Computed values

PtAgCu2 intermetallic (space group P2/m, #10) by optB86b-vdW -> near-Fermi-level density of states (DOS, window half-width ≈ 0.2 eV) 0.340 states/eV per atom, Fermi velocity averaged over the Fermi surface 7.346 10⁵ m/s
indium bismuth sulfide (InBiS2) (space group R-3m, #166), +2.4% isotropic strain within the (0001) plane by r²SCAN+rVV10 -> near-Fermi-level density of states (DOS, window half-width ≈ 0.2 eV) 0.143 states/eV per atom
Y3Ni2AgAl3 intermetallic (space group P-62m, #189) by OFR2 -> near-Fermi-level density of states (DOS, window half-width ≈ 0.2 eV) 0.720 states/eV per atom
C15 CaPt2 (space group Fd-3m), on the lattice of CaRh2 by DFT (LDA) -> near-Fermi-level density of states (DOS, window half-width ≈ 0.2 eV) 0.713 states/eV per atom